Au2PtNi in R3m
functional: r2SCAN
nickel electric field gradient (Vzz): -2.30 ×10²¹ V/m²
electric field gradient asymmetry η at the nickel nucleus: 0.00
modulus of the nickel nuclear quadrupole coupling e²Qq/h: 9.02 MHz
highest Ni NQR frequency: 4.51 MHz

ordered BaGe0.5Si0.5 in P2_1/m
functional: r2SCAN
germanium electric field gradient (Vzz): -9.87 ×10²¹ V/m²
electric field gradient asymmetry η at the germanium nucleus: 0.86
modulus of the germanium nuclear quadrupole coupling e²Qq/h: 46.8 MHz
highest Ge NQR frequency: 7.31 MHz
silicon electric field gradient (Vzz): -4.08 ×10²¹ V/m²
electric field gradient asymmetry η at the silicon nucleus: 0.86

HfMn6Ga2Sn4 in P6/mmm
functional: r2SCAN
hafnium electric field gradient (Vzz): -8.27 ×10²¹ V/m²
electric field gradient asymmetry η at the hafnium nucleus: 0.00
modulus of the hafnium nuclear quadrupole coupling e²Qq/h: 674 MHz
highest Hf NQR frequency: 144 MHz
manganese electric field gradient (Vzz): -3.51 ×10²¹ V/m²
electric field gradient asymmetry η at the manganese nucleus: 0.01

C10H14CrN2NaO8 in C2/c
functional: r2SCAN+rVV10
sodium electric field gradient (Vzz): -0.96 ×10²¹ V/m²
electric field gradient asymmetry η at the sodium nucleus: 0.95
modulus of the sodium nuclear quadrupole coupling e²Qq/h: 2.42 MHz
highest Na NQR frequency: 1.38 MHz
chromium electric field gradient (Vzz): 2.22 ×10²¹ V/m²
electric field gradient asymmetry η at the chromium nucleus: 0.75

ZrMg6O8 in Fm-3m
functional: r2SCAN
magnesium electric field gradient (Vzz): 0.071 ×10²¹ V/m²
electric field gradient asymmetry η at the magnesium nucleus: 0.15
modulus of the magnesium nuclear quadrupole coupling e²Qq/h: 0.342 MHz
highest Mg NQR frequency: 0.102 MHz
zirconium electric field gradient (Vzz): 0.00 ×10²¹ V/m²

CaCu3Al2 in P6/mmm
functional: r2SCAN
calcium electric field gradient (Vzz): 0.88 ×10²¹ V/m²
electric field gradient asymmetry η at the calcium nucleus: 0.00
modulus of the calcium nuclear quadrupole coupling e²Qq/h: 0.873 MHz
highest Ca NQR frequency: 0.187 MHz
copper electric field gradient (Vzz): -1.06 ×10²¹ V/m²
electric field gradient asymmetry η at the copper nucleus: 0.68

barium thiocyanate in C2/c
functional: r2SCAN
nitrogen electric field gradient (Vzz): -3.92 ×10²¹ V/m²
electric field gradient asymmetry η at the nitrogen nucleus: 0.26
modulus of the nitrogen nuclear quadrupole coupling e²Qq/h: 1.94 MHz
highest N NQR frequency: 1.58 MHz
sulfur electric field gradient (Vzz): 21.4 ×10²¹ V/m²
electric field gradient asymmetry η at the sulfur nucleus: 0.08

CuSbAsTe in R-3m
functional: r2SCAN+rVV10
copper electric field gradient (Vzz): 1.48 ×10²¹ V/m²
electric field gradient asymmetry η at the copper nucleus: 0.00
modulus of the copper nuclear quadrupole coupling e²Qq/h: 7.86 MHz
highest Cu NQR frequency: 3.93 MHz
antimony electric field gradient (Vzz): -12.8 ×10²¹ V/m²
electric field gradient asymmetry η at the antimony nucleus: 0.00

Ce4N2Te2Se in C2/m
functional: r2SCAN+rVV10
selenium electric field gradient (Vzz): 4.16 ×10²¹ V/m²
electric field gradient asymmetry η at the selenium nucleus: 0.87

RuSc6P2 in P-62m
functional: r2SCAN
ruthenium electric field gradient (Vzz): 9.03 ×10²¹ V/m²
electric field gradient asymmetry η at the ruthenium nucleus: 0.00
modulus of the ruthenium nuclear quadrupole coupling e²Qq/h: 100 MHz
highest Ru NQR frequency: 30.1 MHz
phosphorus electric field gradient (Vzz): 0.25 ×10²¹ V/m²
electric field gradient asymmetry η at the phosphorus nucleus: 0.00

La6SbP2S3 in C2/m
functional: r2SCAN+rVV10
antimony electric field gradient (Vzz): -1.39 ×10²¹ V/m²
electric field gradient asymmetry η at the antimony nucleus: 0.99
modulus of the antimony nuclear quadrupole coupling e²Qq/h: 18.2 MHz
highest Sb NQR frequency: 4.83 MHz
phosphorus electric field gradient (Vzz): 0.53 ×10²¹ V/m²
electric field gradient asymmetry η at the phosphorus nucleus: 0.03

Sn2Ag9Ca in R-3m
functional: r2SCAN
calcium electric field gradient (Vzz): 1.35 ×10²¹ V/m²
electric field gradient asymmetry η at the calcium nucleus: 0.00
modulus of the calcium nuclear quadrupole coupling e²Qq/h: 1.33 MHz
highest Ca NQR frequency: 0.286 MHz
tin electric field gradient (Vzz): -3.86 ×10²¹ V/m²
electric field gradient asymmetry η at the tin nucleus: 0.00

Zn4Pd8Sr in I4/mmm
functional: r2SCAN
strontium electric field gradient (Vzz): -1.70 ×10²¹ V/m²
electric field gradient asymmetry η at the strontium nucleus: 0.00
modulus of the strontium nuclear quadrupole coupling e²Qq/h: 12.6 MHz
highest Sr NQR frequency: 2.10 MHz
zinc electric field gradient (Vzz): 3.84 ×10²¹ V/m²
electric field gradient asymmetry η at the zinc nucleus: 0.10

La6Si2Te3Se in C2/m
functional: r2SCAN+rVV10
silicon electric field gradient (Vzz): 0.29 ×10²¹ V/m²
electric field gradient asymmetry η at the silicon nucleus: 0.52
selenium electric field gradient (Vzz): -1.43 ×10²¹ V/m²
electric field gradient asymmetry η at the selenium nucleus: 0.06

AlPO4 in P6222
functional: r2SCAN
aluminum electric field gradient (Vzz): 1.16 ×10²¹ V/m²
electric field gradient asymmetry η at the aluminum nucleus: 0.53
modulus of the aluminum nuclear quadrupole coupling e²Qq/h: 4.11 MHz
highest Al NQR frequency: 1.18 MHz
phosphorus electric field gradient (Vzz): 0.66 ×10²¹ V/m²
electric field gradient asymmetry η at the phosphorus nucleus: 0.57

zinc hexafluorostannate in P-31c
functional: r2SCAN
fluorine electric field gradient (Vzz): 13.8 ×10²¹ V/m²
electric field gradient asymmetry η at the fluorine nucleus: 0.22

Mn2La2RaO7 in I4/mmm
functional: r2SCAN+U
radium electric field gradient (Vzz): 19.8 ×10²¹ V/m²
electric field gradient asymmetry η at the radium nucleus: 0.00
lanthanum electric field gradient (Vzz): -15.5 ×10²¹ V/m²
electric field gradient asymmetry η at the lanthanum nucleus: 0.00
modulus of the lanthanum nuclear quadrupole coupling e²Qq/h: 77.4 MHz
highest La NQR frequency: 16.6 MHz

NiCaP2O7 in P-1
functional: r2SCAN+U
calcium electric field gradient (Vzz): 4.62 ×10²¹ V/m²
electric field gradient asymmetry η at the calcium nucleus: 0.87
modulus of the calcium nuclear quadrupole coupling e²Qq/h: 4.56 MHz
highest Ca NQR frequency: 0.897 MHz
nickel electric field gradient (Vzz): 4.36 ×10²¹ V/m²
electric field gradient asymmetry η at the nickel nucleus: 0.02

AlGa5Ag6 in C2/m
functional: r2SCAN
aluminum electric field gradient (Vzz): -1.93 ×10²¹ V/m²
electric field gradient asymmetry η at the aluminum nucleus: 0.34
modulus of the aluminum nuclear quadrupole coupling e²Qq/h: 6.83 MHz
highest Al NQR frequency: 2.00 MHz

TiTl3OF5 in P1
functional: r2SCAN
titanium electric field gradient (Vzz): -4.76 ×10²¹ V/m²
electric field gradient asymmetry η at the titanium nucleus: 0.32
modulus of the titanium nuclear quadrupole coupling e²Qq/h: 28.4 MHz
highest Ti NQR frequency: 6.03 MHz
oxygen electric field gradient (Vzz): -2.22 ×10²¹ V/m²
electric field gradient asymmetry η at the oxygen nucleus: 0.51

Tl3CdSr4 in I4/mmm
functional: r2SCAN
strontium electric field gradient (Vzz): -0.79 ×10²¹ V/m²
electric field gradient asymmetry η at the strontium nucleus: 0.54
modulus of the strontium nuclear quadrupole coupling e²Qq/h: 5.86 MHz
highest Sr NQR frequency: 0.953 MHz
cadmium electric field gradient (Vzz): -0.43 ×10²¹ V/m²
electric field gradient asymmetry η at the cadmium nucleus: 0.00

InRuSc3 in Fmmm
functional: r2SCAN
ruthenium electric field gradient (Vzz): -12.9 ×10²¹ V/m²
electric field gradient asymmetry η at the ruthenium nucleus: 0.35
modulus of the ruthenium nuclear quadrupole coupling e²Qq/h: 143 MHz
highest Ru NQR frequency: 42.1 MHz
indium electric field gradient (Vzz): 2.05 ×10²¹ V/m²
electric field gradient asymmetry η at the indium nucleus: 0.75

FeTaSi in Pnma
functional: r2SCAN
silicon electric field gradient (Vzz): 0.47 ×10²¹ V/m²
electric field gradient asymmetry η at the silicon nucleus: 0.84

NaCa2Si3O8(OH) in P-1
functional: r2SCAN
sodium electric field gradient (Vzz): -0.93 ×10²¹ V/m²
electric field gradient asymmetry η at the sodium nucleus: 0.37
modulus of the sodium nuclear quadrupole coupling e²Qq/h: 2.33 MHz
highest Na NQR frequency: 1.19 MHz
hydrogen electric field gradient (Vzz): 1.56 ×10²¹ V/m²
electric field gradient asymmetry η at the hydrogen nucleus: 0.16

HoCa2SbO6 in R3
functional: r2SCAN
antimony electric field gradient (Vzz): 0.74 ×10²¹ V/m²
electric field gradient asymmetry η at the antimony nucleus: 0.00
modulus of the antimony nuclear quadrupole coupling e²Qq/h: 9.69 MHz
highest Sb NQR frequency: 2.91 MHz

Cu3OF5 in P-1
functional: r2SCAN
oxygen electric field gradient (Vzz): -13.3 ×10²¹ V/m²
electric field gradient asymmetry η at the oxygen nucleus: 0.42
modulus of the oxygen nuclear quadrupole coupling e²Qq/h: 8.26 MHz
highest O NQR frequency: 2.40 MHz

Zn4AuCuNi2 in R-3m
functional: r2SCAN
nickel electric field gradient (Vzz): -0.18 ×10²¹ V/m²
electric field gradient asymmetry η at the nickel nucleus: 0.00
modulus of the nickel nuclear quadrupole coupling e²Qq/h: 0.711 MHz
highest Ni NQR frequency: 0.355 MHz
copper electric field gradient (Vzz): 0.02 ×10²¹ V/m²

Sn2Al3PdMg3 in P-62m
functional: r2SCAN
magnesium electric field gradient (Vzz): -0.87 ×10²¹ V/m²
electric field gradient asymmetry η at the magnesium nucleus: 0.17
modulus of the magnesium nuclear quadrupole coupling e²Qq/h: 4.18 MHz
highest Mg NQR frequency: 1.25 MHz
palladium electric field gradient (Vzz): 2.13 ×10²¹ V/m²
electric field gradient asymmetry η at the palladium nucleus: 0.00

Ti3PdAl2C in Fd-3m
functional: r2SCAN
carbon electric field gradient (Vzz): -0.43 ×10²¹ V/m²
electric field gradient asymmetry η at the carbon nucleus: 0.00

BaCu6Al12 in R-3m
functional: r2SCAN
barium electric field gradient (Vzz): -5.07 ×10²¹ V/m²
electric field gradient asymmetry η at the barium nucleus: 0.00
modulus of the barium nuclear quadrupole coupling e²Qq/h: 28.9 MHz
highest Ba NQR frequency: 14.5 MHz
copper electric field gradient (Vzz): 1.12 ×10²¹ V/m²
electric field gradient asymmetry η at the copper nucleus: 0.15

Li3Fr2I5 in C2/m
functional: r2SCAN+rVV10
francium electric field gradient (Vzz): 9.70 ×10²¹ V/m²
electric field gradient asymmetry η at the francium nucleus: 0.99

Al2Mn2V3 in R-3m
functional: r2SCAN
manganese electric field gradient (Vzz): -2.12 ×10²¹ V/m²
electric field gradient asymmetry η at the manganese nucleus: 0.00
modulus of the manganese nuclear quadrupole coupling e²Qq/h: 16.9 MHz
highest Mn NQR frequency: 5.07 MHz
aluminum electric field gradient (Vzz): 0.74 ×10²¹ V/m²
electric field gradient asymmetry η at the aluminum nucleus: 0.00